We ran r2SCAN on Ga replacing Si neighboring a Si-site vacancy (Ga$_\text{Si}$–V$_\text{Si}$) in 4H-carborundum (h-site Si next to h-site Si, N↑ − N↓ equivalent to 2 μB with defect charge -1 and 3 μB with defect charge -2) (remark: the same atoms are lower as another defect; the spin is unsure; may be a broken-symmetry spin state; the pair isn't bound at some charges) and found that its ΔQ (-1/-2) is 0.59 amu^½ Å and its max. atomic displacement, -1/-2 is 0.05 Å.

We ran DD-r2SCAN on Ga on Mg's site in MgO (space group Fm-3m) (net spin 0 μB at charge +1 and 1 μB at charge 0) (remark: one charge is never the lowest (negative U)) and found that its ΔQ (+1/0) is 1.68 amu^½ Å and its max. atomic displacement, +1/0 is 0.17 Å.

When Ta in an interstitial position (Ta$_\text{i}$) in gallium monoarsenide (N↑ − N↓ equivalent to 3 μB at q = +2 and 2 μB at q = +1) is calculated with HISS, the ΔQ (+2/+1) is 2.77 amu^½ Å and the max. atomic displacement, +2/+1 is 0.11 Å.

We ran HSE06 on La replacing Hf neighboring Cu in an interstitial position (La$_\text{Hf}$–Cu$_\text{i}$) in monoclinic hafnium(IV) oxide (N↑ − N↓ equivalent to 1 μB at q = -1 and 0 μB at q = -2) (remark: one charge is never the lowest (negative U)) and found that its ΔQ (-1/-2) is 2.62 amu^½ Å and its max. atomic displacement, -1/-2 is 0.17 Å.

We ran r2SCAN on Cu replacing Si (Cu$_\text{Si}$) in zinc blende Si$_{0.5}$Ge$_{0.5}$ (ordered alloy, total magnetic moment 0 μB for q = -1 and 1 μB for q = -2) (remark: the spin is unsure) and found that its ΔQ (-1/-2) is 1.48 amu^½ Å and its max. atomic displacement, -1/-2 is 0.06 Å.

We ran r2SCAN on Mg replacing Ga neighboring a Ga-site vacancy (Mg$_\text{Ga}$–V$_\text{Ga}$) in gallium mononitride (N↑ − N↓ equivalent to 3 μB at q = -1 and 2 μB at q = -2) (remark: the spin is unsure; the pair isn't bound at some charges) and found that its ΔQ (-1/-2) is 1.28 amu^½ Å and its max. atomic displacement, -1/-2 is 0.07 Å.

When F replacing O (F$_\text{O}$) in monoclinic zirconium(IV) oxide (space group #14) (O site in a shell of 3 Zr, mean radius 2.09 Å, charge states +1 and 0 with net moments of 0 μB and 1 μB respectively) is calculated with DD-r2SCAN, the ΔQ (+1/0) is 1.68 amu^½ Å and the max. atomic displacement, +1/0 is 0.19 Å.

When Mn replacing Ti (Mn$_\text{Ti}$) in rutile (titanium(IV) oxide) (N↑ − N↓ equivalent to 4 μB at q = -1 and 5 μB at q = -2) is calculated with DD-r2SCAN (remark: depends on the cell's size), the ΔQ (-1/-2) is 2.30 amu^½ Å and the max. atomic displacement, -1/-2 is 0.17 Å.

We ran HSE06 on Si replacing Ga neighboring F in an interstitial position (Si$_\text{Ga}$–F$_\text{i}$) in indium gallium zinc oxide (space group #10) (cation-ordered structure, total magnetic moment 2 μB for q = +2 and 1 μB for q = +1) (remark: the same atoms are lower as another defect; the pair isn't bound at some charges) and found that its ΔQ (+2/+1) is 3.32 amu^½ Å and its max. atomic displacement, +2/+1 is 0.23 Å.

We ran HSE06 on C replacing La (C$_\text{La}$) in A-type lanthanum sesquioxide (total spin moment of 0 μB in the -1 charge state and 1 μB in the -2 charge state, with a metastable structure in the -1 charge state) (remark: it has rearranged away from the named sites; one charge is never the lowest (negative U); the same atoms are lower as another defect) and found that its ΔQ (-1/-2) is 3.29 amu^½ Å and its max. atomic displacement, -1/-2 is 0.28 Å.

We ran HSE06 on Ag replacing Al (Ag$_\text{Al}$) in α-aluminum(III) oxide (N↑ − N↓ equivalent to 0 μB at q = +2 and 1 μB at q = +1) and found that its ΔQ (+2/+1) is 1.23 amu^½ Å and its max. atomic displacement, +2/+1 is 0.13 Å.

We ran HSE06 on Os replacing Ti (Os$_\text{Ti}$) in tetragonal strontium titanium trioxide (space group #140) (N↑ − N↓ equivalent to 1 μB at q = -1 and 0 μB at q = -2) (remark: depends on the cell's size; may include a distortion of the host itself) and found that its ΔQ (-1/-2) is 1.33 amu^½ Å and its max. atomic displacement, -1/-2 is 0.05 Å.

We ran HSE06 on O-vacancy defect near the interface of an amorphous La$_{2}$O$_{3}$ film on amorphous SiO$_{2}$ (within a-SiO$_{2}$, 5.8 Å beyond interface 2, first shell of 2 Si) (remark: one site in one model; includes a wider rearrangement of the stack; not converged with the cell's size; an unsure charge correction; this method missed its lab check; includes rebonding) and found that its ΔQ (+2/0) is 35.3 amu^½ Å.

We ran HSE06 on S replacing O (S$_\text{O}$) in zinc monoxide (N↑ − N↓ equivalent to 0 μB at q = +2 and 1 μB at q = +1) (remark: one charge is never the lowest (negative U)) and found that its ΔQ (+2/+1) is 9.93 amu^½ Å and its max. atomic displacement, +2/+1 is 1.14 Å.

When Ge replacing Al neighboring a N-site vacancy (Ge$_\text{Al}$–V$_\text{N}$) in aluminium nitride (N↑ − N↓ equivalent to 1 μB at q = +1 and 0 μB at q = 0) is calculated with DD-r2SCAN, the ΔQ (+1/0) is 1.71 amu^½ Å and the max. atomic displacement, +1/0 is 0.15 Å.

When Au on Si's site next to interstitial O in diamond cubic Si (space group Fd-3m) (net spin 0 μB at charge +1 and 1 μB at charge 0) is calculated with HSE06, the ΔQ (+1/0) is 1.48 amu^½ Å and the max. atomic displacement, +1/0 is 0.09 Å.

We ran HSE06 on interstitial H near the interface of Al2O3 on cation-terminated In0.5Ga0.5As(001) (0.6 Å into the amorphous Al2O3 from interface 1, the upper cation-terminated (001) face of In0.5Ga0.5As against Al2O3, bonded to 1 O at charge +1, bonded to 1 O at charge -1) (remark: one site in one model; one charge is only metastable; includes a wider rearrangement of the stack; the H stays a proton, with its electrons on the stack's own atoms; not converged with the cell's size; this method missed its lab check; includes rebonding) and found that its ΔQ (0/-1) is 19.7 amu^½ Å.

When C in place of Si close to the boundary between the SiO$_{2}$ film and the 4H-SiC(1$\bar{1}$00) substrate (site bonded to 3 C + 1 O, 4H-SiC region, 0.3 Å from interface 2) is calculated with HSE06 (remark: one site in one model; one charge is only metastable; this method missed its lab check; includes rebonding), the ΔQ (0/-2) is 7.8 amu^½ Å.

When Be replacing Ga neighboring an O-site vacancy (Be$_\text{Ga}$–V$_\text{O}$) in β-gallium sesquioxide (Ga site with 4 O neighbours at a mean 1.84 Å and O site with 3 Ga neighbours at a mean 1.91 Å, magnetic moment 1 μ_B at q = 0 and 0 μ_B at q = -1, metastable configuration at q = -1) is calculated with r2SCAN (remark: one charge is never the lowest (negative U)), the ΔQ (0/-1) is 5.54 amu^½ Å and the max. atomic displacement, 0/-1 is 0.44 Å.

When O at an interstitial site near the interface between (0001)-oriented 4H-SiC and its Al$_{2}$O$_{3}$ overlayer (0.4 Å into the amorphous Al2O3 from interface 2, the C face, (000-1), of 4H-SiC against Al2O3, bonded to 1 C + 2 Si at charge +2, bonded to 1 Al + 1 C at charge -2) is calculated with HSE06 (remark: one site in one model; a metastable level; includes a wider rearrangement of the stack; involves a charge that breaks a bond of the interface's own; not converged with the cell's size; this method missed its lab check; includes rebonding), the ΔQ (0/-1) is 11.6 amu^½ Å.

We ran HSE06 on O-vacancy defect near the interface between GeO$_{2}$ and Ge(001) (within a-GeO$_{2}$, 2.7 Å beyond interface 1, first shell of 2 Ge) (remark: one site in one model; one charge is only metastable; includes a wider rearrangement of the stack; the carrier is trapped on other atoms nearby; its rebonding leaves an atom further out short of a bond; a charge may be bound only by the small cell; this method missed its lab check; includes rebonding) and found that its ΔQ (0/-1) is 26.7 amu^½ Å.

We ran HSE06 on an interstitial H atom near the interface of a HfO$_{2}$ layer on Ge(001) (d = 5.3 Å into Ge, interface 2, lower Ge (001)/HfO$_{2}$, q = +1: bonded to 2 Ge, q = -1: bonded to 1 Ge) (remark: one site in one model; a metastable level; this method missed its lab check; includes rebonding) and found that its ΔQ (0/-1) is 10.1 amu^½ Å.

We ran HSE06 on O on F's site in CaF2 (space group Fm-3m) (net spin 1 μB at charge 0 and 0 μB at charge -1) and found that its ΔQ (0/-1) is 3.06 amu^½ Å and its max. atomic displacement, 0/-1 is 0.22 Å.

We ran DD-r2SCAN on C replacing B (C$_\text{B}$) in h-boron nitride (space group #194) (N↑ − N↓ equivalent to 1 μB at q = 0 and 0 μB at q = -1) and found that its ΔQ (0/-1) is 1.66 amu^½ Å and its max. atomic displacement, 0/-1 is 0.33 Å.

We ran DD-r2SCAN on Rh replacing In (Rh$_\text{In}$) in indium monophosphide (N↑ − N↓ equivalent to 1 μB at q = +1 and 2 μB at q = 0) (remark: the spin is unsure) and found that its ΔQ (+1/0) is 2.42 amu^½ Å and its max. atomic displacement, +1/0 is 0.12 Å.

When Sc replacing Zn (Sc$_\text{Zn}$) in zinc blende ZnS (space group #216) (N↑ − N↓ equivalent to 0 μB at q = +1 and 1 μB at q = 0) is calculated with r2SCAN, the ΔQ (+1/0) is 1.55 amu^½ Å and the max. atomic displacement, +1/0 is 0.07 Å.

When F on O's site in alpha-quartz GeO2 (space group P3121) (net spin 1 μB at charge 0 and 0 μB at charge -1, in a metastable form at charge 0) is calculated with r2SCAN (remark: one charge is never the lowest (negative U); it has rearranged away from the named sites), the ΔQ (0/-1) is 10.36 amu^½ Å and the max. atomic displacement, 0/-1 is 0.92 Å.

We ran HSE06 on Ta replacing Hf (Ta$_\text{Hf}$) in ordered Hf$_{0.5}$Zr$_{0.5}$O$_{2}$ (space group #7) (N↑ − N↓ equivalent to 0 μB at q = +1 and 1 μB at q = 0) and found that its ΔQ (+1/0) is 1.55 amu^½ Å and its max. atomic displacement, +1/0 is 0.11 Å.

When a Si vacancy near the interface of Al2O3 on Si(001) (1.8 Å into the Si from interface 2, the lower (001) face of Si against Al2O3, at a site bonded to 4 Si) is calculated with HSE06 (remark: one site in one model; one charge is only metastable; the defect moves or rebonds away from this site; includes a wider rearrangement of the stack; not converged with the cell's size; this method missed its lab check; includes rebonding), the ΔQ (+2/0) is 17.0 amu^½ Å.

We ran r2SCAN on H in an interstitial position (H$_\text{i}$) in 2H-moly disulfide (space group #194) (N↑ − N↓ equivalent to 0 μB at q = +1 and 1 μB at q = 0) and found that its ΔQ (+1/0) is 2.06 amu^½ Å and its max. atomic displacement, +1/0 is 1.09 Å.

We ran HSE06 on interstitial H near the interface of SiO2 on relaxed Si0.25Ge0.75(001) (1.8 Å into Si$_{0.25}$Ge$_{0.75}$ from interface 2, bonded to 1 Ge + 1 Si at charge +1 and to 1 Si at charge -1) (remark: one site in one model; this method missed its lab check; includes rebonding) and found that its ΔQ (+1/-1) is 7.7 amu^½ Å.

We ran DD-r2SCAN on the S–vacancy pair (S$_\text{Ge}$–V$_\text{Ge}$) in germanium (N↑ − N↓ equivalent to 0 μB at q = 0 and 1 μB at q = -1) (remark: the spin is unsure; depends on the cell's size) and found that its ΔQ (0/-1) is 1.84 amu^½ Å and its max. atomic displacement, 0/-1 is 0.08 Å.